DFT results

HSE12s gives monoclinic Cd₃SbClI₂ (space group Pm, No. 6) a computed lowest direct band-gap energy E_dir of 1.331 eV, a hole effective mass m_h* harmonically averaged over directions of 0.287 m_0, a Voigt–Reuss–Hill shear modulus of 6.74 GPa, a VRH Young's modulus of 17.89 GPa, a Voigt-Reuss-Hill Poisson ratio ν_VRH of 0.327 and a longitudinal sound velocity v_l (polycrystalline) of 2.412 km/s. DFT-LDA predicts that Li2Ba2ZrSe3S2 (space group C2/m) (remark: doubtful: it includes the strain energy of another functional's geometry) has an energy relative to the composition-weighted average of Li₂Ba₂ZrS₅ and Li₂Ba₂ZrSe₅ in their C2/m forms of 13.78 meV/atom. HSE06+D3 predicts that triclinic HHgCl₃ (space group P-1, No. 2) (under an applied pressure of 3 GPa) has a longest Cl bond length in the first coordination shell of 2.374 Å and a relative volume change of -20.41 %. HSE06 hybrid DFT predicts that rhombohedral cadmium zinc indium oxide CdZn₂In₂O₆ (space group R3m, No. 160) (+1.5% biaxial strain parallel to (11-20)) has a computed lowest direct band-gap energy E_dir of 1.957 eV, a strain energy E_s of 3.513 meV/atom and a mean in-plane normal stress in the tension-positive convention of 2.799 GPa.